Calculated properties

reaction MoO2Cl2(g) + CH3OH(g) → Mo(s) + CO2(g) + 2 HCl(g) + H2O(g) by optB88-vdW//rev-vdW-DF2 (remark: this method missed its lab check, putting depositions too far uphill) → reaction energy from total electronic energies 1.56 eV, ΔG_rxn (200 °C, each gas at 1 bar) 0.23 eV, ΔG_rxn (300 °C, each gas at 1 bar) 0.00 eV, ΔG_rxn (400 °C, each gas at 1 bar) -0.24 eV
reaction 6 Al(CH3CH(CH2)CH3)3(g) + 1/2 [ScCl3]2(g) → Al3Sc(s) + 3 Al(CH3CH(CH2)CH3)2Cl(g) + 12 CH3C(CH2)CH3(g) + 6 H2(g) by r²SCAN+rVV10//rev-vdW-DF2 (remark: this method missed its lab check, putting depositions too far uphill) → reaction energy from total electronic energies 9.29 eV, ΔG_rxn (200 °C, each gas at 1 bar) -2.63 eV, ΔG_rxn (300 °C, each gas at 1 bar) -4.75 eV, ΔG_rxn (400 °C, each gas at 1 bar) -6.88 eV